Computed values

anatase TiO<sub>2</sub> supercell of 16 formula units with 1 Ti replaced by Al and 1 Li added interstitially, energetically preferred among sampled configurations, mechanically free by HSE06 on r²SCAN+rVV10 geometries (remark: the same calculation in r2SCAN+rVV10 missed its lab check; the rutile cell can't hold a distortion that may lower it; these methods wrongly put other TiO2 phases below rutile) → relative energy (rutile = 0) -98.4 meV per formula unit
B20 cobalt monosilicide [P2<sub>1</sub>3], point defect Li<sub>Co</sub> by DFT-r2SCAN (remark: not checked against measurements) → lowest principal elastic dipole moment (positive sign: defect expands the lattice) 2.5 eV, intermediate eigenvalue of the elastic dipole tensor (positive for lattice expansion) 2.5 eV, P<sub>1</sub> (elastic dipole principal values ordered P<sub>1</sub> ≥ P<sub>2</sub> ≥ P<sub>3</sub>, positive for dilatation of the crystal) 5.2 eV